Simulation summary

Within harmonic transition-state theory on RPBE//rev-vdW-DF2, the surface reaction CH3N(CH3)CH2C(CH3)O(ads) + O(ads) → CH3N(CH3)CH2C(CH2)O(ads) + OH(ads) on Cu(111) (remark: a lower minimum lies just before the saddle) is found to have a log10(kf/s⁻¹) at 200 °C, per site at unit coverages of 8.9, a log10(kf/s⁻¹) at 300 °C, per site at unit coverages of 9.4 and a log10(kf/s⁻¹) at 400 °C, per site at unit coverages of 9.7.